Experiment gives GaAs (F-43m) a surface energy of 0.76 J/m² ((110) face, fracture surface energy). We ran r2SCAN on the (312) surface of SC16 GaAs (space group Pa-3) and found that its specific surface energy is 0.63 J/m^2.
We ran r2SCAN on the (11-21) surface of ZrMn2Be3 (space group P6/mmm) and found that its specific surface energy is 2.24 J/m^2.
When Li₂MnN₂ (110) (space group Ibam) is calculated with r2SCAN, the specific surface energy is 0.83 J/m^2.
When the (11-23) surface of Ti2Fe3Al (space group P63/mmc) is calculated with r2SCAN, the specific surface energy is 2.54 J/m^2.
We ran r2SCAN on the (221) surface of LuFe4As2 (space group P42/mnm) and found that its specific surface energy is 1.34 J/m^2.
We ran r2SCAN+rVV10 on Hg₃Cd₄Te₆I₂ (022̄1) (space group P3m1) (remark: perhaps lowered by a distortion) and found that its specific surface energy is 0.31 J/m^2.
When the (31-2) surface of Tl3SrBiTe4 (space group Cm) is calculated with r2SCAN+rVV10, the specific surface energy is 0.31 J/m^2.
When Mn₃IrSi (110) (space group P2₁3) is calculated with r2SCAN, the specific surface energy is 1.96 J/m^2.
When Tb₆CrSbTe (101̄0) (space group P6̄) is calculated with r2SCAN, the specific surface energy is 0.83 J/m^2.
When Mn₄Rh₃Pt (011̄8) (space group R3̄m) is calculated with r2SCAN, the specific surface energy is 2.00 J/m^2.
We ran r2SCAN+U on MnFe₆In₃GaTiO₁₈ (0001) (space group P312) (remark: may be polar) and found that its specific surface energy is 0.92 J/m^2.
We ran r2SCAN on the (0001) surface of ScNi5 (space group P6/mmm) and found that its specific surface energy is 2.23 J/m^2.